First-principles data

tetragonal Ca2CuN2 (No. 139); r²SCAN; atomic volume: 15.3 Å^3/atom
monoclinic Ca2HfZrO6 (No. 12); r²SCAN; average electron effective mass: 0.77 m₀
rhombohedral CdZnGa4O8 (No. 160); r²SCAN (remark: doubtful); directional harmonic mean hole mass ⟨1/m_h*⟩⁻¹: 1.518 m₀
monoclinic InScAlN3 (No. 12); r²SCAN; highest Gamma-point phonon wavenumber of the calculated cell: 679.5 1/cm
tetragonal Rb4SSe (No. 123), biaxially strained by +0.5% in the (001) plane; GAM (remark: without LO-TO splitting); highest optical phonon frequency at Γ: 147 1/cm
orthorhombic La2CuAu (No. 38), constrained to the La2PtAu lattice; vdW-DF-C09; near-Fermi-level density of states (DOS, window half-width ≈ 0.2 eV): 0.882 states/eV per atom; ⟨v_F⟩: 3.162 10⁵ m/s
rhombohedral RbK2LuBr6 (No. 146); B1WC; theoretical minimum direct band gap: 5.837 eV
hexagonal HfNbP (No. 189); HSE12; theoretical band-gap energy: 0.00 eV
trigonal Cd4Zn4S7Se (No. 156); Stillinger-Weber (force field); frequency of the lowest Γ-point optical mode (negative values denote imaginary frequencies): 30.55 1/cm
Mo2RhNi (Pmmm); PET-OMAD-S (machine-learned potential); isotropic shear modulus μ (Hill approximation): 110.7 GPa; E_VRH: 289.5 GPa; Poisson's ratio (Hill): 0.307; isotropic aggregate V_P: 6.062 km/s; transverse elastic wave velocity in the polycrystal: 3.196 km/s; θ_D from elastic constants: 446.4 K
tetragonal ScInN2 (No. 129); TPSSh; theoretical band-gap energy: 1.21 eV
PtF3 (R-3c); BLYP; atomic volume: 14.7 Å^3/atom
Mg5CdTe3Se3 (Pmm2); PBEsol; heat of formation: -0.90 eV/atom
tetragonal BaCuSnGe2 (No. 107); PBEsol; theoretical band-gap energy: 0.00 eV
zincblende ZnSe; PBEsol; theoretical minimum direct band gap: 1.233 eV [experiment: band gap 2.8 eV (bulk)]
cubic HfAg2In (No. 225); r²SCAN; near-Fermi-level density of states (DOS, window half-width ≈ 0.2 eV): 0.335 states/eV per atom; ⟨v_F⟩: 7.456 10⁵ m/s; direction-averaged ω_p: 5.219 eV; ρ_0λ averaged over transport directions: 13.97 10⁻¹⁶ Ω m²
Cd2HgZnS4 (Cm); PET-OMat-S (machine-learned potential); frequency of the lowest Γ-point optical mode (negative values denote imaginary frequencies): 30.64 1/cm
hexagonal HfTiCSb (No. 187), constrained to the HfZrCSb lattice; PBEsol; basal-plane ρ_e-ph at 300 K: 24.02 μΩ cm; phonon-limited electrical resistivity ρ_c at 300 K: 64.60 μΩ cm; electron-phonon coupling parameter: 0.603; electronic mean free path ℓ at 300 K: 4.115 nm
BaLuPd2P2 (P-3m1); HSE06; atomic volume: 21.0 Å^3/atom
orthorhombic Ga2SeTe2 (No. 44); MACE-MPA-0 (machine-learned potential); heat of formation: -0.44 eV/atom
orthorhombic CsRbHgGeSe4 (No. 23); r²SCAN+D3(BJ)-ATM; directional harmonic mean hole mass ⟨1/m_h*⟩⁻¹: 0.689 m₀; highest Gamma-point phonon wavenumber of the calculated cell: 269.2 1/cm
hexagonal NbNi6Si (No. 187); r²SCAN; atomic volume: 11.2 Å^3/atom
cubic Sc4P3Se (No. 221); PBEsol; frequency of the lowest Γ-point optical mode (negative values denote imaginary frequencies): 118.6 1/cm; electron-phonon coupling parameter: 0.186; electronic mean free path ℓ at 300 K: 14.97 nm
orthorhombic Mn5Si (No. 65), under an applied pressure of 4 GPa; OFR2; magnetization M: 0.51 μB per atom
orthorhombic Y2ScRh3Ni3In3 (No. 44), biaxially strained by +1% in the (010) plane; r²SCAN (remark: without LO-TO splitting); highest optical phonon frequency at Γ: 230 1/cm
Ag6Al (C2/m); r²SCAN; heat of formation: -0.02 eV/atom
tetragonal MgRuGa (No. 107); HISS; elastic constant C13: 51.40 GPa; elastic constant C33: 87.78 GPa; elastic constant C44: 75.75 GPa; Poisson's ratio (Hill): 0.193; isotropic aggregate V_P: 5.069 km/s; transverse elastic wave velocity in the polycrystal: 3.126 km/s
tetragonal YMo5 (No. 123); HSE06; near-Fermi-level density of states (DOS, window half-width ≈ 0.2 eV): 0.615 states/eV per atom
tetragonal Ba2MgF6 (No. 139), biaxially strained by +1.5% in the (001) plane; PBEsol+D3; elastic strain energy: 2.414 meV per atom; average in-plane stress (tensile positive): 1.679 GPa
Ti2BTe (R-3m), on the lattice of Hf2BTe; HSE06; near-Fermi-level density of states (DOS, window half-width ≈ 0.2 eV): 0.555 states/eV per atom; ⟨v_F⟩: 3.854 10⁵ m/s
Zn2SnGeP4 (I-4), +2.4% shear strain between [100] and [001]; PBEsol; frequency of the lowest Γ-point optical mode (negative values denote imaginary frequencies): 85.51 1/cm
monoclinic Ca3Zn2P4 (No. 12); r²SCAN; average distance d_avg from Ca to the 6 nearest atoms: 2.975 angstrom